First-principles data

| Compound | Space group | Functional | Result |
|---|---|---|---|
| CsBeVSe3 | Cmcm | r²SCAN+rVV10 shifted to the HSE06 gap | refractive index at long wavelengths 2.62; electronic permittivity 6.85; refractive index at 589 nm 2.38; birefringence at long wavelengths 0.619; birefringence at 589 nm 0.676; onset of direct absorption at 1 per μm 1.35 eV |
| CuGaMg$_2$Se$_4$ | I$\bar{4}$2m | r²SCAN shifted to the HSE06 gap | refractive index at long wavelengths 2.38; electronic permittivity 5.67; refractive index at 589 nm 2.60; birefringence at long wavelengths 0.072; birefringence at 589 nm 0.106; onset of direct absorption at 1 per μm 2.30 eV |
| GdY3V4O16 | C222 | r²SCAN shifted to the HSE06 gap | refractive index at long wavelengths 2.03; electronic permittivity 4.12; refractive index at 589 nm 2.08; birefringence at long wavelengths 0.166; birefringence at 589 nm 0.180; Abbe number 28 |
| BaO$_2$Tl$_2$ | R$\bar{3}$m | r²SCAN+rVV10 shifted to the HSE06 gap | refractive index at long wavelengths 2.56; electronic permittivity 6.53; refractive index at 589 nm 2.82; birefringence at long wavelengths 0.049; birefringence at 589 nm 0.083; onset of direct absorption at 1 per μm 2.68 eV |